vacuum-separated Hf₀.₅Zr₀.₅O₂ (100) slab containing 6 cation planes and constructed from the non-centrosymmetric orthorhombic structure (space group Pca2_1), polar axis c, Hf and Zr in alternate planes, 1×2 cell, bare, doped with 2 Dy for Hf and 1 O vacancy per 51 Å² cell, dopants in the second cation layer at the face with the lower vacuum level before doping | r2SCAN+rVV10 (remark: not checked against measurements; the doped film is only metastable) | average effective coordination number of Dy 5.8 | ⟨d_bond⟩ of Dy 2.231 Å | average Bader charge on the dysprosium atoms 2.08 e | Dy–Dy NN distance 3.69 Å | nearest oxygen vacancy–dysprosium distance 2.01 Å | average change in the vectors between bonded atoms far from any dopant 0.02 Å